Simulation summary

We ran HSE06 on Sr$_2$GaTiS$_5$ in Cmc2$_1$ and found that its calculated minimum direct energy gap is 2.45 eV.